DFT results

In-Ga-O in the amorphous phase (In:Ga at. ratio 1:5), O atom (neighbours Ga at 1.82 Å (which has 4 O), Ga at 1.89 Å (5 O), Ga at 2.04 Å (5 O)), defect-free, quenched sample 3, rearranged to a lower-energy structure, broadened by 1 eV, energy axis aligned to the experimental ZnO peak
functional: LAK with a full core hole on r2SCAN geometries
remark: such values missed their lab check; a learned potential made the glass
rising-edge energy at 0.25 Mb in the O K-edge absorption spectrum: 532.74 eV
E_centroid (O K-edge XAS, 528–548 eV): 538.78 eV
O K-edge XAS peak position (1st of 3 peaks): 534.8 eV
energy position of oxygen K-edge XANES peak 2 of 3: 538.5 eV
O K-edge XAS peak energy E_peak (3rd of 3): 541.5 eV

Ga-Zn-O in the amorphous phase (Ga:Zn at. ratio 2:1), O atom (neighbours Ga at 1.80 Å (which has 4 O), Ga at 1.87 Å (4 O), Ga at 2.07 Å (5 O)), defect-free, quenched sample 5, rearranged to a lower-energy structure, broadened by 1 eV, energy axis aligned to the experimental ZnO peak
functional: r2SCAN with half a core hole
remark: such values missed their lab check; a learned potential made the glass
rising-edge energy at 0.25 Mb in the O K-edge absorption spectrum: 532.42 eV
E_centroid (O K-edge XAS, 528–548 eV): 539.18 eV
O K-edge XAS peak position (1st of 2 peaks): 536.1 eV
energy position of oxygen K-edge XANES peak 2 of 2: 539.2 eV

amorphous In-Zn oxide (In:Zn = 2:1), O atom (of a hydroxyl; neighbours Zn at 2.11 Å (which has 4 O), In at 2.35 Å (6 O), In at 2.44 Å (6 O); H at 0.972 Å; 0.97 Å from the defect) at interstitial H (charge +1; as a hydroxyl; nearest metals Zn at 2.4 Å, In at 2.8 Å, In at 2.8 Å, In at 2.9 Å and In at 3.2 Å), 1 eV broadening, energy scale calibrated to ZnO's measured peak
functional: r2SCAN with a full core hole
remark: such values missed their lab check; a learned potential made the glass
rising-edge energy at 0.25 Mb in the O K-edge absorption spectrum: 533.22 eV
E_centroid (O K-edge XAS, 528–548 eV): 538.91 eV
O K-edge XAS peak position (1st of 3 peaks): 535.5 eV
energy position of oxygen K-edge XANES peak 2 of 3: 538.8 eV
O K-edge XAS peak energy E_peak (3rd of 3): 540.6 eV

In-Ga-O in the amorphous phase (In:Ga at. ratio 2:1), O atom (neighbours Ga at 1.89 Å (which has 6 O), In at 2.23 Å (6 O), In at 2.26 Å (6 O), In at 2.28 Å (4 O); 3.51 Å from the defect) at an O vacancy (charge 0; the missing O was bonded to 2 In and 2 Ga; nearest metals In at 1.7 Å, Ga at 1.7 Å, In at 2.1 Å, Ga at 2.9 Å and Ga at 3.6 Å), broadening = 1 eV, energy calibrated to expt. ZnO peak
functional: r2SCAN with a full core hole
remark: such values missed their lab check; a learned potential made the glass; includes a lasting rearrangement of the glass
rising-edge energy at 0.25 Mb in the O K-edge absorption spectrum: 531.77 eV
E_centroid (O K-edge XAS, 528–548 eV): 538.42 eV
O K-edge XAS peak position (1st of 3 peaks): 533.9 eV
energy position of oxygen K-edge XANES peak 2 of 3: 537.8 eV
O K-edge XAS peak energy E_peak (3rd of 3): 539.6 eV

Ga-Zn-O in the amorphous phase (Ga:Zn at. ratio 5:1), O atom (neighbours Ga at 1.87 Å (which has 4 O), Ga at 1.89 Å (4 O), Ga at 2.03 Å (5 O), Zn at 2.49 Å (5 O)), quenched sample no. 8, free of defects, convolved with a 1 eV broadening function, energies calibrated on the observed peak of ZnO
functional: LAK with a full core hole on r2SCAN geometries
remark: such values missed their lab check; a learned potential made the glass
rising-edge energy at 0.25 Mb in the O K-edge absorption spectrum: 532.68 eV
E_centroid (O K-edge XAS, 528–548 eV): 538.87 eV
O K-edge XAS peak position (1st of 3 peaks): 534.4 eV
energy position of oxygen K-edge XANES peak 2 of 3: 538.6 eV
O K-edge XAS peak energy E_peak (3rd of 3): 546.9 eV

amorphous In-Ga-Zn oxide (In:Ga:Zn = 2:3:1), O atom (neighbours Ga at 1.91 Å (which has 4 O), Zn at 2.08 Å (4 O), In at 2.25 Å (5 O), In at 2.31 Å (5 O); 2.26 Å from the defect) at an O vacancy (charge +2; the missing O was bonded to 1 In and 2 Ga; nearest metals In at 2.2 Å, Ga at 2.2 Å, Ga at 2.3 Å, In at 3.4 Å and Zn at 3.4 Å), 1 eV broadening, energy scale calibrated to ZnO's measured peak
functional: r2SCAN with a full core hole
remark: such values missed their lab check; a learned potential made the glass
rising-edge energy at 0.25 Mb in the O K-edge absorption spectrum: 531.84 eV
E_centroid (O K-edge XAS, 528–548 eV): 538.20 eV
O K-edge XAS peak position (1st of 2 peaks): 534.5 eV
energy position of oxygen K-edge XANES peak 2 of 2: 538.2 eV

amorphous InGaZnO_x (In/Ga/Zn molar ratio 3/2/1), O atom (neighbours Ga at 1.83 Å (which has 5 O), In at 2.07 Å (5 O), In at 2.13 Å (6 O)), quenched sample no. 7, free of defects, convolved with a 1 eV broadening function, energies calibrated on the observed peak of ZnO
functional: r2SCAN with a full core hole
remark: such values missed their lab check; a learned potential made the glass
rising-edge energy at 0.25 Mb in the O K-edge absorption spectrum: 531.67 eV
E_centroid (O K-edge XAS, 528–548 eV): 538.61 eV
O K-edge XAS peak position (1st of 3 peaks): 534.4 eV
energy position of oxygen K-edge XANES peak 2 of 3: 537.9 eV
O K-edge XAS peak energy E_peak (3rd of 3): 544.4 eV

amorphous InGaZnO4 of low density (4.75 g/cm³), O atom (neighbours Ga at 1.80 Å (which has 4 O), Zn at 1.95 Å (4 O), In at 2.13 Å (5 O)), defect-free, quenched sample 7, 1 eV broadening, energy scale calibrated to ZnO's measured peak
functional: LAK with a full core hole on r2SCAN geometries
remark: such values missed their lab check; a learned potential made the glass
rising-edge energy at 0.25 Mb in the O K-edge absorption spectrum: 531.80 eV
E_centroid (O K-edge XAS, 528–548 eV): 538.44 eV
O K-edge XAS peak position (1st of 2 peaks): 534.0 eV
energy position of oxygen K-edge XANES peak 2 of 2: 541.9 eV

amorphous In-Ga-Zn oxide (In:Ga:Zn = 1:4:1), O atom (neighbours Ga at 1.80 Å (which has 4 O), Ga at 1.94 Å (4 O), Zn at 1.97 Å (5 O)), defect-free, quenched sample 2, 1 eV broadening, energy scale calibrated to ZnO's measured peak
functional: LAK with a full core hole on r2SCAN geometries
remark: such values missed their lab check; a learned potential made the glass
rising-edge energy at 0.25 Mb in the O K-edge absorption spectrum: 532.36 eV
E_centroid (O K-edge XAS, 528–548 eV): 539.02 eV
O K-edge XAS peak position (1st of 3 peaks): 534.4 eV
energy position of oxygen K-edge XANES peak 2 of 3: 539.4 eV
O K-edge XAS peak energy E_peak (3rd of 3): 546.7 eV

amorphous InGaZnO_x (In/Ga/Zn molar ratio 1/3/2), O atom (neighbours Zn at 1.92 Å (which has 4 O), Zn at 2.03 Å (4 O), In at 2.05 Å (4 O)), quenched sample no. 7, free of defects, convolved with a 1 eV broadening function, energies calibrated on the observed peak of ZnO
functional: r2SCAN with a full core hole
remark: such values missed their lab check; a learned potential made the glass
rising-edge energy at 0.25 Mb in the O K-edge absorption spectrum: 531.32 eV
E_centroid (O K-edge XAS, 528–548 eV): 538.14 eV
O K-edge XAS peak position (1st of 3 peaks): 534.2 eV
energy position of oxygen K-edge XANES peak 2 of 3: 537.8 eV
O K-edge XAS peak energy E_peak (3rd of 3): 544.8 eV

amorphous In-Ga-Zn oxide (In:Ga:Zn = 2:1:2), O atom (neighbours Zn at 1.99 Å (which has 4 O), In at 2.06 Å (5 O), In at 2.14 Å (6 O)), defect-free, quenched sample 4, 1 eV broadening, energy scale calibrated to ZnO's measured peak
functional: r2SCAN with a full core hole
remark: such values missed their lab check; a learned potential made the glass
rising-edge energy at 0.25 Mb in the O K-edge absorption spectrum: 531.07 eV
E_centroid (O K-edge XAS, 528–548 eV): 538.19 eV
O K-edge XAS peak position (1st of 4 peaks): 532.3 eV
energy position of oxygen K-edge XANES peak 2 of 4: 534.8 eV
O K-edge XAS peak energy E_peak (3rd of 4): 538.6 eV
X-ray absorption peak energy E_p (O K edge, 4th of 4 peaks): 542.7 eV

amorphous InGaZnO_x (In/Ga/Zn molar ratio 2/1/1), O atom (neighbours Ga at 1.90 Å (which has 4 O), In at 2.12 Å (5 O), In at 2.29 Å (6 O), In at 2.32 Å (5 O)), quenched sample no. 5, free of defects, convolved with a 1 eV broadening function, energies calibrated on the observed peak of ZnO
functional: LAK with a full core hole on r2SCAN geometries
remark: such values missed their lab check; a learned potential made the glass
rising-edge energy at 0.25 Mb in the O K-edge absorption spectrum: 532.21 eV
E_centroid (O K-edge XAS, 528–548 eV): 538.27 eV
O K-edge XAS peak position (1st of 3 peaks): 533.6 eV
energy position of oxygen K-edge XANES peak 2 of 3: 534.8 eV
O K-edge XAS peak energy E_peak (3rd of 3): 538.5 eV

Ga-Zn-O in the amorphous phase (Ga:Zn at. ratio 1:1), O atom (neighbours Ga at 1.92 Å (which has 4 O), Ga at 1.92 Å (4 O), Zn at 2.04 Å (5 O), Zn at 2.08 Å (4 O)), quenched sample no. 3, free of defects, convolved with a 1 eV broadening function, energies calibrated on the observed peak of ZnO
functional: r2SCAN with a full core hole
remark: such values missed their lab check; a learned potential made the glass
rising-edge energy at 0.25 Mb in the O K-edge absorption spectrum: 533.22 eV
E_centroid (O K-edge XAS, 528–548 eV): 538.58 eV
O K-edge XAS peak position (1st of 2 peaks): 534.9 eV
energy position of oxygen K-edge XANES peak 2 of 2: 537.7 eV

amorphous InGaZnO_x (In/Ga/Zn molar ratio 2/2/1), O atom (neighbours Ga at 1.89 Å (which has 5 O), Zn at 2.01 Å (5 O), In at 2.07 Å (6 O), In at 2.15 Å (6 O)), quenched sample no. 5, free of defects, convolved with a 1 eV broadening function, energies calibrated on the observed peak of ZnO
functional: r2SCAN with a full core hole
remark: such values missed their lab check; a learned potential made the glass
rising-edge energy at 0.25 Mb in the O K-edge absorption spectrum: 532.40 eV
E_centroid (O K-edge XAS, 528–548 eV): 539.01 eV
O K-edge XAS peak position (1st of 3 peaks): 534.3 eV
energy position of oxygen K-edge XANES peak 2 of 3: 539.3 eV
O K-edge XAS peak energy E_peak (3rd of 3): 542.4 eV

amorphous InGaZnO_x (In/Ga/Zn molar ratio 10/1/1), O atom (neighbours In at 2.01 Å (which has 6 O), In at 2.10 Å (6 O), In at 2.11 Å (6 O)), quenched sample no. 7, free of defects, convolved with a 1 eV broadening function, energies calibrated on the observed peak of ZnO
functional: r2SCAN with half a core hole
remark: such values missed their lab check; a learned potential made the glass
rising-edge energy at 0.25 Mb in the O K-edge absorption spectrum: 530.93 eV
E_centroid (O K-edge XAS, 528–548 eV): 538.77 eV
O K-edge XAS peak position (1st of 5 peaks): 532.8 eV
energy position of oxygen K-edge XANES peak 2 of 5: 536.4 eV
O K-edge XAS peak energy E_peak (3rd of 5): 539.2 eV
X-ray absorption peak energy E_p (O K edge, 4th of 5 peaks): 542.5 eV

In-Zn-O in the amorphous phase (In:Zn at. ratio 1:1), O atom (neighbours Zn at 1.95 Å (which has 4 O), In at 2.10 Å (6 O), In at 2.12 Å (6 O), Zn at 2.34 Å (5 O)), quenched sample no. 5, free of defects, convolved with a 1 eV broadening function, energies calibrated on the observed peak of ZnO
functional: r2SCAN with half a core hole
remark: such values missed their lab check; a learned potential made the glass
rising-edge energy at 0.25 Mb in the O K-edge absorption spectrum: 531.62 eV
E_centroid (O K-edge XAS, 528–548 eV): 538.30 eV
O K-edge XAS peak position (1st of 3 peaks): 533.9 eV
energy position of oxygen K-edge XANES peak 2 of 3: 538.0 eV
O K-edge XAS peak energy E_peak (3rd of 3): 540.4 eV

Ga-Zn-O in the amorphous phase (Ga:Zn at. ratio 1:5), O atom (of those within 4 Å) whose 1s level changes most at an O vacancy (charge +2)
functional: r2SCAN with a full core hole
remark: such values missed their lab check; a learned potential made the glass; some sites include a lasting rearrangement of the glass
photon energy at which the O K-edge absorption cross-section rises to 0.25 Mb (mean of the 3 sites where the absorber is bonded to 3 Zn, 1 eV broadening, calibrated on the experimental ZnO peak): 531.37 eV
photon energy at which the O K-edge absorption cross-section rises to 0.25 Mb (mean of the 7 sites where the absorber is bonded to 4 Zn, 1 eV broadening, calibrated on the experimental ZnO peak): 531.98 eV
site-averaged O K-edge XANES centroid (29 sites, range 528–548 eV, broadening 1 eV, aligned to the experimental ZnO peak): 538.66 eV
centroid energy E_c of the O K-edge X-ray absorption spectrum (integration window 528–548 eV, 1 eV broadening, measured ZnO peak as energy calibrant, smallest value for 29 sites): 538.31 eV
centre of gravity of the oxygen K-edge X-ray absorption from 528 to 548 eV, with 1 eV broadening and the energy scale set by the measured ZnO peak, largest of 29 site values: 539.04 eV
1σ scatter in the centre of gravity of the oxygen K-edge absorption among 29 sites: 0.18 eV

In-Zn-O in the amorphous phase (In:Zn at. ratio 1:2), O atom (neighbours Zn at 1.96 Å (which has 5 O), Zn at 1.97 Å (4 O), In at 2.13 Å (6 O), In at 2.25 Å (6 O)), quenched sample no. 5, free of defects, convolved with a 1 eV broadening function, energies calibrated on the observed peak of ZnO
functional: r2SCAN with half a core hole
remark: such values missed their lab check; a learned potential made the glass
rising-edge energy at 0.25 Mb in the O K-edge absorption spectrum: 531.71 eV
E_centroid (O K-edge XAS, 528–548 eV): 538.90 eV
O K-edge XAS peak position (1st of 4 peaks): 534.3 eV
energy position of oxygen K-edge XANES peak 2 of 4: 537.5 eV
O K-edge XAS peak energy E_peak (3rd of 4): 539.1 eV
X-ray absorption peak energy E_p (O K edge, 4th of 4 peaks): 541.7 eV

amorphous In-Ga oxide (In:Ga = 1:2), O atom (neighbours Ga at 1.82 Å (which has 4 O), Ga at 1.91 Å (5 O), In at 2.12 Å (6 O)), defect-free, quenched sample 6, 1 eV broadening, energy scale calibrated to ZnO's measured peak
functional: LAK with a full core hole on r2SCAN geometries
remark: such values missed their lab check; a learned potential made the glass
rising-edge energy at 0.25 Mb in the O K-edge absorption spectrum: 532.12 eV
E_centroid (O K-edge XAS, 528–548 eV): 539.09 eV
O K-edge XAS peak position (1st of 3 peaks): 534.3 eV
energy position of oxygen K-edge XANES peak 2 of 3: 538.5 eV
O K-edge XAS peak energy E_peak (3rd of 3): 541.1 eV

amorphous In-Ga oxide (In:Ga = 1:1), O atom (neighbours Ga at 1.90 Å (which has 5 O), Ga at 2.00 Å (5 O), In at 2.08 Å (6 O), In at 2.20 Å (6 O)), defect-free, quenched sample 6, 1 eV broadening, energy scale calibrated to ZnO's measured peak
functional: r2SCAN with half a core hole
remark: such values missed their lab check; a learned potential made the glass
rising-edge energy at 0.25 Mb in the O K-edge absorption spectrum: 532.58 eV
E_centroid (O K-edge XAS, 528–548 eV): 539.28 eV
O K-edge XAS peak position (1st of 2 peaks): 534.9 eV
energy position of oxygen K-edge XANES peak 2 of 2: 541.5 eV

amorphous InGaZnO_x (In/Ga/Zn molar ratio 1/1/4), O atom (neighbours Ga at 1.92 Å (which has 4 O), Zn at 1.96 Å (4 O), Zn at 2.03 Å (3 O), Zn at 2.15 Å (5 O); 2.89 Å from the defect) at an O vacancy (charge 0; the missing O was bonded to 1 Ga and 2 Zn; nearest metals Ga at 1.5 Å, Zn at 1.7 Å, Zn at 2.2 Å, Zn at 3.1 Å and Zn at 3.2 Å), broadening = 1 eV, energy calibrated to expt. ZnO peak
functional: LAK with a full core hole on r2SCAN geometries
remark: such values missed their lab check; a learned potential made the glass
rising-edge energy at 0.25 Mb in the O K-edge absorption spectrum: 531.89 eV
E_centroid (O K-edge XAS, 528–548 eV): 538.57 eV
O K-edge XAS peak position (1st of 3 peaks): 535.4 eV
energy position of oxygen K-edge XANES peak 2 of 3: 537.1 eV
O K-edge XAS peak energy E_peak (3rd of 3): 540.0 eV